First-principles data

isolated K⁰–Fe⁰ atom pair, CM-frame energies, classical scattering off the repulsive wall of the lowest electronic state found by scalar-relativistic CCSD(T) (remark: not checked against measurements) → momentum-transfer cross section at 100 eV 3.09 Å², momentum-transfer cross section at 300 eV 1.81 Å², momentum-transfer cross section at 1000 eV 0.966 Å², momentum-transfer cross section at 3000 eV 0.461 Å²
an isolated pair of neutral Ca and Sr atoms, lowest electronic state found, classical scattering by the repulsive part of the potential, by centre-of-mass energy by scalar-relativistic r²SCAN (remark: not checked against measurements) → momentum-transfer cross section at 100 eV 4.44 Å², momentum-transfer cross section at 300 eV 2.57 Å², momentum-transfer cross section at 1000 eV 1.26 Å², momentum-transfer cross section at 3000 eV 0.604 Å²
isolated Rb⁰–Tl⁰ atom pair, CM-frame energies, classical scattering off the repulsive wall of the lowest electronic state found by scalar-relativistic r²SCAN (remark: not checked against measurements) → momentum-transfer cross section at 100 eV 5.58 Å², momentum-transfer cross section at 300 eV 3.51 Å², momentum-transfer cross section at 1000 eV 2.00 Å², momentum-transfer cross section at 3000 eV 1.09 Å²
an isolated pair of neutral P and S atoms, lowest electronic state found, classical scattering by the repulsive part of the potential, by centre-of-mass energy by scalar-relativistic CCSD(T) (remark: not checked against measurements) → momentum-transfer cross section at 100 eV 3.13 Å², momentum-transfer cross section at 300 eV 1.68 Å², momentum-transfer cross section at 1000 eV 0.749 Å², momentum-transfer cross section at 3000 eV 0.313 Å²
an isolated pair of neutral Ne and Ir atoms, lowest electronic state found, classical scattering by the repulsive part of the potential, by centre-of-mass energy by scalar-relativistic CCSD(T) (remark: not checked against measurements; less sure, as one determinant describes the pair poorly) → momentum-transfer cross section at 100 eV 3.38 Å², momentum-transfer cross section at 300 eV 2.04 Å², momentum-transfer cross section at 1000 eV 1.07 Å², momentum-transfer cross section at 3000 eV 0.532 Å²
an isolated pair of neutral Tc and Hg atoms, lowest electronic state found, classical scattering by the repulsive part of the potential, by centre-of-mass energy by scalar-relativistic MP2 (remark: not checked against measurements) → momentum-transfer cross section at 100 eV 5.48 Å²
isolated Mg⁰–Pb⁰ atom pair, CM-frame energies, classical scattering off the repulsive wall of the lowest electronic state found by scalar-relativistic MP2 (remark: not checked against measurements) → momentum-transfer cross section at 100 eV 4.12 Å²
isolated S⁰–I⁰ atom pair, CM-frame energies, classical scattering off the repulsive wall of the lowest electronic state found by scalar-relativistic CCSD(T) (remark: not checked against measurements) → momentum-transfer cross section at 100 eV 4.62 Å², momentum-transfer cross section at 300 eV 2.72 Å², momentum-transfer cross section at 1000 eV 1.37 Å²
isolated N⁰–Sr⁰ atom pair, CM-frame energies, classical scattering off the repulsive wall of the lowest electronic state found by scalar-relativistic CCSD(T) (remark: not checked against measurements; less sure, as one determinant describes the pair poorly) → momentum-transfer cross section at 100 eV 2.59 Å², momentum-transfer cross section at 300 eV 1.53 Å², momentum-transfer cross section at 1000 eV 0.715 Å², momentum-transfer cross section at 3000 eV 0.313 Å²
isolated Li⁰–Ca⁰ atom pair, CM-frame energies, classical scattering off the repulsive wall of the lowest electronic state found by scalar-relativistic CCSD(T) (remark: not checked against measurements) → momentum-transfer cross section at 100 eV 1.74 Å², momentum-transfer cross section at 300 eV 0.767 Å², momentum-transfer cross section at 1000 eV 0.289 Å², momentum-transfer cross section at 3000 eV 0.0962 Å²
isolated Ni⁰–Pb⁰ atom pair, CM-frame energies, classical scattering off the repulsive wall of the lowest electronic state found by scalar-relativistic PBE0 (remark: not checked against measurements) → momentum-transfer cross section at 100 eV 4.69 Å², momentum-transfer cross section at 300 eV 3.03 Å², momentum-transfer cross section at 1000 eV 1.70 Å², momentum-transfer cross section at 3000 eV 0.943 Å²
an isolated pair of neutral Kr and Ru atoms, lowest electronic state found, classical scattering by the repulsive part of the potential, by centre-of-mass energy by scalar-relativistic Hartree-Fock (remark: not checked against measurements) → momentum-transfer cross section at 100 eV 4.81 Å², momentum-transfer cross section at 300 eV 3.03 Å², momentum-transfer cross section at 1000 eV 1.65 Å², momentum-transfer cross section at 3000 eV 0.858 Å²
isolated Sc⁰–Xe⁰ atom pair, CM-frame energies, classical scattering off the repulsive wall of the lowest electronic state found by scalar-relativistic PBE0 (remark: not checked against measurements) → momentum-transfer cross section at 100 eV 5.13 Å², momentum-transfer cross section at 300 eV 3.01 Å², momentum-transfer cross section at 1000 eV 1.49 Å², momentum-transfer cross section at 3000 eV 0.748 Å²
isolated Ar⁰–W⁰ atom pair, CM-frame energies, classical scattering off the repulsive wall of the lowest electronic state found by scalar-relativistic PBE0 (remark: not checked against measurements) → momentum-transfer cross section at 100 eV 4.30 Å², momentum-transfer cross section at 300 eV 2.63 Å², momentum-transfer cross section at 1000 eV 1.41 Å², momentum-transfer cross section at 3000 eV 0.725 Å²
isolated Sr⁰–Hg⁰ atom pair, CM-frame energies, classical scattering off the repulsive wall of the lowest electronic state found by scalar-relativistic r²SCAN (remark: not checked against measurements) → momentum-transfer cross section at 100 eV 5.42 Å², momentum-transfer cross section at 300 eV 3.46 Å², momentum-transfer cross section at 1000 eV 1.99 Å², momentum-transfer cross section at 3000 eV 1.09 Å²
isolated Sb⁰–Te⁰ atom pair, CM-frame energies, classical scattering off the repulsive wall of the lowest electronic state found by scalar-relativistic CCSD(T) (remark: not checked against measurements) → momentum-transfer cross section at 100 eV 5.81 Å², momentum-transfer cross section at 300 eV 3.74 Å²
pair of neutral F atoms in vacuum, CM-frame energies, classical scattering off the repulsive wall of the lowest electronic state found by scalar-relativistic LDA (remark: not checked against measurements) → momentum-transfer cross section at 100 eV 1.39 Å², momentum-transfer cross section at 300 eV 0.796 Å², momentum-transfer cross section at 1000 eV 0.352 Å², momentum-transfer cross section at 3000 eV 0.128 Å²
isolated Rb⁰–Ag⁰ atom pair, CM-frame energies, classical scattering off the repulsive wall of the lowest electronic state found by scalar-relativistic PBE0 (remark: not checked against measurements) → momentum-transfer cross section at 100 eV 4.80 Å², momentum-transfer cross section at 300 eV 3.07 Å², momentum-transfer cross section at 1000 eV 1.74 Å², momentum-transfer cross section at 3000 eV 0.911 Å²
an isolated pair of neutral He and V atoms, lowest electronic state found, classical scattering by the repulsive part of the potential, by centre-of-mass energy by scalar-relativistic LDA (remark: not checked against measurements) → momentum-transfer cross section at 100 eV 1.21 Å², momentum-transfer cross section at 300 eV 0.568 Å², momentum-transfer cross section at 1000 eV 0.217 Å², momentum-transfer cross section at 3000 eV 0.0697 Å²
isolated Cl⁰–I⁰ atom pair, CM-frame energies, classical scattering off the repulsive wall of the lowest electronic state found by scalar-relativistic LDA (remark: not checked against measurements) → momentum-transfer cross section at 100 eV 4.63 Å², momentum-transfer cross section at 300 eV 2.78 Å², momentum-transfer cross section at 1000 eV 1.39 Å², momentum-transfer cross section at 3000 eV 0.669 Å²
an isolated pair of neutral Y and Te atoms, lowest electronic state found, classical scattering by the repulsive part of the potential, by centre-of-mass energy by scalar-relativistic PBE0 (remark: not checked against measurements) → momentum-transfer cross section at 100 eV 5.67 Å², momentum-transfer cross section at 300 eV 3.47 Å², momentum-transfer cross section at 1000 eV 1.88 Å², momentum-transfer cross section at 3000 eV 1.00 Å²
isolated Zr⁰–Re⁰ atom pair, CM-frame energies, classical scattering off the repulsive wall of the lowest electronic state found by scalar-relativistic ωB97M-V (remark: not checked against measurements) → momentum-transfer cross section at 100 eV 4.71 Å², momentum-transfer cross section at 300 eV 3.21 Å², momentum-transfer cross section at 1000 eV 1.90 Å², momentum-transfer cross section at 3000 eV 1.06 Å²
isolated Rb⁰–Au⁰ atom pair, CM-frame energies, classical scattering off the repulsive wall of the lowest electronic state found by scalar-relativistic MP2 (remark: not checked against measurements) → momentum-transfer cross section at 100 eV 5.16 Å², momentum-transfer cross section at 300 eV 3.36 Å², momentum-transfer cross section at 1000 eV 1.94 Å², momentum-transfer cross section at 3000 eV 1.06 Å²
isolated C⁰–Rb⁰ atom pair, CM-frame energies, classical scattering off the repulsive wall of the lowest electronic state found by scalar-relativistic MP2 (remark: not checked against measurements) → momentum-transfer cross section at 100 eV 2.59 Å², momentum-transfer cross section at 300 eV 1.45 Å², momentum-transfer cross section at 1000 eV 0.645 Å², momentum-transfer cross section at 3000 eV 0.274 Å²